Calculated properties

tetragonal strontium titanium trioxide [No. 140], Co-on-Ti substitution, charge 0, spin 1/2, about C1 symmetry, nucleus: Co with 6 O at 1.82 to 1.95 Å, part of the defect and with the most spin / HSE06 (remark: transition-metal guests' couplings missed their lab check; some of the distortion may be the host's own; the orbital term is left out, and may be large) / ⁵⁹Co principal A value of smallest magnitude: 47.9 MHz / intermediate-magnitude principal value of the ⁵⁹Co hyperfine tensor: 88.4 MHz / largest-magnitude principal value of the ⁵⁹Co hyperfine tensor: -475 MHz / core-polarization contribution to the isotropic hyperfine coupling of ⁵⁹Co: -265 MHz
wurtzite GaN [P63mc], Si on N's site, neutral, 1 unpaired electron, 1e20 defects/cm³, averaged over directions / r²SCAN + T-matrix and Boltzmann transport (remark: this method missed its lab check; leaves out scattering by the defect's spin or reorientation; the change in the bonds probably reaches beyond the atoms calculated) / lattice thermal conductivity reduction at room temperature: 68 % / excess thermal resistivity at room temperature: 8.7 m K/kW
hexagonal tungsten monocarbide [No. 187], WC-type structure, in uniaxial strain normal to (11-20), lateral lattice held / r2SCAN (remark: not checked against measurements) / ideal strength with lateral strains fixed at zero (first peak in true stress): 78.3 GPa / nominal tensile strain at the stress maximum: 27 % / ratio of theoretical strength to longitudinal modulus: 0.106
TiO2 in the rutile structure with La on 2 of the Ti sites and 1 O site left vacant in 8 formula units, lowest arrangement found, (101) film clamped to the lattice of SnO2, space group P1, the ideal rutile cell's axes / r²SCAN+rVV10 (remark: not checked against measurements; the rutile cell is probably only metastable; the rutile cell is partly reconstructed; for one orientation of the dopants; the film keeps a shear from its dopants' order; undoped rutile TiO2 comes out much too soft; includes local shifts around the defects) / ionic polarization calculated from formal charges: 11.8 μC/cm²
α-cristobalite SiO2(101) with 4.9 single silanols per nm², reaction O-W(NtBu)2(NMe2)* + H → O-W(NtBu)2(NMeCH2)* + H2 (hydrogen abstraction by a radical; following O-H* + W(NtBu)2(NMe2)2 → O-W(NtBu)2(NMe2)* + HNMe2; the grafted W is bonded to one O of the surface), 1.63 nm² cell / HSE06-D3(BJ)//r²SCAN+rVV10 (remark: not checked against measurements; no other adsorption site was searched) / ΔE_ads of the pre-reaction complex (negative when bound): 0.06 eV
reaction Ir(EtCp)(chd)* → Ir(cyclo[CH2CHCHCHCHCH])(EtCp)* + H* on Ir(111) precovered with 5.6 CO per nm², 1.61 nm² cell, chd: 1,3-cyclohexadiene / rev-vdW-DF2 (remark: this method missed its lab check on clean surfaces' barriers; any barrier to entering the layer is left out) / ETS − E(gas-phase reactant): -0.63 eV
bare Ta(110), ordered monolayer of the carboxylic acid C7H6O2 (R-COOH → RCOO* + ½ H2, R = phenyl), 4.35 molecules per nm², 2 per cell / rev-vdW-DF2 (remark: this kind of calculation missed its lab check; such changes were mostly too negative; a carboxylate has bent over, and binds through its carbon too) / change in work function after coating (Δφ): -1.16 eV
amorphous In-Ga-Zn oxide (In:Ga:Zn = 2:3:1), In atom (with a share of the trapped electrons; neighbours O at 2.12, 2.12, 2.13 and 2.16 Å; nearest metal Ga at 3.07 Å; 2.04 Å from the defect) at an O vacancy (charge 0; the missing O was bonded to 2 In and 2 Ga; nearest metals Ga at 1.6 Å, In at 2.0 Å, In at 2.2 Å, Ga at 2.2 Å and Zn at 3.5 Å) / r2SCAN (remark: a learned potential made the glass) / change in atomic-sphere s occupancy Δns (same atom, with the defect minus without): 0.05
reaction Ru(cymene)(chd)* + O* → Ru(cymene)* + cyclo[CH(O)CH2CH2CHCHCH]* on Ru(0001) precovered with 7.5 O per nm², 1.59 nm² cell, chd: 1,3-cyclohexadiene, cymene: p-cymene / rev-vdW-DF2 (remark: this method missed its lab check on clean surfaces' barriers; includes a transfer of charge that depends on the cell, and is probably overstated; the path may rise further; only an estimate, as no saddle converged) / reaction barrier referenced to the separately adsorbed reactants: 1.47 eV
LaCl3 surface with (10-10) orientation, reaction La* + 3 Cl* + HNMe2(g) → La vacancy + LaCl2(NMe2)(g) + HCl(g) at a top La atom (originally bonded to 8 Cl), 1.96 nm² cell / r²SCAN+rVV10 (remark: this method missed its lab check on which materials etch) / total reaction energy per atom removed: 6.19 eV
Ta–O bond scission in TaO(OH)2-OTaO(OH)2, a molecular model of Ta2O5, via acidic hydrolysis with H3O⁺ in water, 6 further explicit waters, etchant at 1 mol/L, hydrolysis / PBE0-D3(BJ)/SMD//B3LYP-D4 (remark: this method missed its lab check; the change with temperature is unreliable; the metal has fewer neighbors than in many solids, so may react far more easily than its film; the metal may hold too few waters; ωB97M-V's barriers on metals are below measured ones; forms with a further bridge, which can be much lower, were left out) / base-10 logarithm of the per-bond Eyring rate in s⁻¹ at 80 °C and an etchant concentration of 1 mol L⁻¹: 4.0 / base-10 logarithm of the per-bond Eyring rate in s⁻¹ at 160 °C and an etchant concentration of 1 mol L⁻¹: 5.6
amorphous In-Ga-Zn oxide (In:Ga:Zn = 3:1:1), O atom (bonded to 1 In and 2 Ga; to 2 In and 2 Ga without the defect; 3.61 Å from the defect) at an O vacancy (charge +2; the missing O was bonded to 2 In and 2 Zn; nearest metals Zn at 2.2 Å, In at 2.5 Å, Zn at 2.6 Å, In at 2.7 Å and Zn at 3.6 Å) / r2SCAN (remark: such values missed their lab check; a learned potential made the glass) / ¹⁷O quadrupolar coupling constant C_Q: 4.88 MHz / asymmetry ηQ of the quadrupole coupling tensor: 0.24
the reaction NiHCl* → NiCl* + H* on Al-terminated NiAl(100) / RPBE//rev-vdW-DF2 / activation energy from the adsorbed reactant: 0.60 eV
LaF3 surface with (0001) orientation, ligand transfer F* + B(OCH3)3 → OCH3* + BF(OCH3)2, which hands OCH3 to a top La atom (originally bonded to 9 F), 1.33 nm² cell / r²SCAN+rVV10 (remark: the saddle covers only a later part of the step) / ZPVE correction to the activation barrier from the adsorbed state: -0.01 eV / ZPE correction to the transition-state energy (vs. separated reactants): 0.04 eV
gaseous SeI4, name: selenium tetraiodide / G0W0@ωB97X-D3(BJ)//ωB97X-D3(BJ) (remark: not checked against measurements) / electron binding energy of occupied level 11, numbered downward from the highest with degenerate levels taken together: 20.5 eV / electron binding energy of occupied level 12, numbered downward from the highest with degenerate levels taken together: 21.1 eV / electron binding energy of occupied level 13, numbered downward from the highest with degenerate levels taken together: 22.5 eV / electron binding energy of occupied level 14, numbered downward from the highest with degenerate levels taken together: 25.6 eV
reaction MoCp2Cl2* → MoCpCl2* + (Cp)* on Mo(110) precovered with 9.1 NH per nm², 1.75 nm² cell / harmonic transition-state theory on optB88-vdW//rev-vdW-DF2 (remark: the same calculation in rev-vdW-DF2 missed its lab check on clean surfaces' barriers; the layer has a lower arrangement that the search missed; the layer rearranges into a higher form than its reference, and a lower one may exist; any barrier to entering the layer is left out; only an estimate, as no saddle converged; may be too fast, as any rise to the separated fragments isn't counted) / log10 of the reactive sticking coefficient at 300 °C, neglecting site blocking by the layer: 0.0
amorphous In-Ga-Zn oxide (In:Ga:Zn = 5:1:3), Zn atom (neighbours O at 1.98, 2.02 and 2.04 Å; H at 1.70 Å; nearest metal Zn at 2.92 Å; 1.7 Å from the defect) at an O vacancy holding one H (charge +1; as H on metal; the missing O was bonded to 2 In and 2 Zn; nearest metals In at 1.9 Å, Zn at 2.0 Å, Zn at 2.4 Å, In at 2.6 Å and Ga at 3.5 Å) / HSE06 ΔSCF on r²SCAN geometries (remark: not checked against measurements; a learned potential made the glass; without the cell's charged background, about 0.2 eV higher per unit of positive charge) / Zn 2p chemical shift in binding energy, referenced to the average of all Zn sites in the defect-free film: 0.78 eV
hexagonal vanadium(III) nitride [No. 187], Bi diffusion by exchange with a vacancy, on V's site, paired with a vacancy of V / PBEsol on r²SCAN geometries (remark: not checked against measurements; a structure wasn't relaxed in its final electronic state; activation energies built on it missed their lab check) / barrier to migration parallel to the (001) plane: 3.21 eV / upper limit on the migration energy for diffusion in all three dimensions: 3.41 eV / highest transition-state energy among the impurity hops, referenced to the ground-state impurity–vacancy complex: 1.67 eV
reaction Ru(Cp)* → Ru* + (Cp)* on Al-terminated RuAl(100) precovered with 7.4 Al per nm², 1.07 nm² cell / optB88-vdW//rev-vdW-DF2 (remark: this method puts whole depositions too far uphill) / reaction energy with each species adsorbed separately: 1.45 eV
rutile tin(IV) oxide, Sc-on-Sn substitution, in its lowest form at each charge / DD-r²SCAN (remark: not checked against measurements) / charge-state +1 relaxation volume, Fermi level pinned to the valence band edge: 4.5 Å^3 / relaxation volume in charge state +1 with the Fermi level at the conduction band minimum: 13.1 Å^3
orthorhombic hafnium(IV) oxide [No. 29], Ti-on-Hf substitution next to an O vacancy defect, charge -2, spin 1, on the O site with 4 Hf at a mean 2.18 Å, about C1 symmetry, nucleus: Hf with 6 O at 2.06 to 2.32 Å, 3.32 Å from the atom with the most spin / DD-PBE0 on HSE06 geometries (remark: hardly checked against measurements for such a metal; the electron may be partly the host's own; the isotropic part lacks core polarization) / ¹⁷⁷Hf Fermi contact hyperfine interaction: -5.12 MHz / ¹⁷⁷Hf anisotropic hyperfine parameter b (A∥ = a + 2b): 0.39 MHz
tetragonal pentatungsten trisilicide [No. 140], W5Si3-type structure, in tension along [100], other stresses relaxed / r2SCAN / minimum eigenvalue of the acoustic tensor at 15% tensile strain: 25.6 GPa
adsorbate-free Co(0001), Ga atom (bonded to 3 C, and to 3 Co of the surface) of intact adsorbed GaEt3, coverage 1.19 per nm² / RPBE ΔSCF on r²SCAN+rVV10 geometries (remark: not checked against measurements; at best metastable, as a reacted form is lower) / ΔBE(Ga 2p3/2) + Φ(adsorbate-free surface), relative to Ga coordinated to 3 C in gaseous GaEt3: -2.18 eV
thermal ALD of nickel on Ni(111) from (η5-cyclopentadienyl)nitrosylnickel, then HI, then H2, doses: 10 Pa for 2 s then 100 Pa for 10 s then 100 Pa for 10 s, with 5 s purges / a mean-field microkinetic model on RPBE//rev-vdW-DF2 (worse than guessing on published processes) (remark: this model missed its lab check; the model has no sink for the precursor's carbon, so any that stays limits growth; etching; that may be false, as this functional puts deposition too far uphill) / net growth per cycle of nickel at a deposition temperature of 200 °C: -2.0 atoms/nm² / net growth per cycle of nickel at a deposition temperature of 300 °C: -350 atoms/nm²